DFT results

Crystal; Case; Theory; Remark; Reactive adsorption energy relative to the gas-phase molecule (negative = exothermic) [eV]
α-cristobalite SiO2(101) (4.9 single silanols per nm²) with adsorbed BCl2; coverage 0.61 per nm², reacted: split into BOHCl (with OH from the surface, unbound) and Cl (on Si), 1 B-Cl bond opened; RPBE-D3//r²SCAN+rVV10; "the same calculation in r2SCAN+rVV10 missed its lab check; other products may be lower"; -0.77
Si2Cl6 on clean Si(100)-p(2×2) with buckled dimers; coverage 0.85 per nm², reacted: split into Si2Cl5 (on Si) and Cl (on Si), 1 Si-Cl bond opened; r²SCAN+rVV10; "this method missed its lab check; other products may be lower"; -2.78
Hf(NEtMe)4 adsorbed on amorphous Al2O3 with 7.2 OH per nm²; coverage 0.45 per nm², reacted: HfC12H33N4 (with H from the surface, on O); RPBE-D3//r²SCAN+rVV10; "not checked against measurements; one small patch, and a learned potential made the glass; the surface is metastable, as it has a lower form; other products may be lower"; -2.45
HBr adsorbed on hydroxylated monoclinic HfO2(-111), with 2.3 terminal OH, 2.3 bridging OH and 2.3 H2O per nm²; coverage 0.76 per nm², reacted: split into Br (on Hf) and H (on O), 1 Br-H bond opened; RPBE-D3//r²SCAN+rVV10; "not checked against measurements; other products may be lower"; -1.44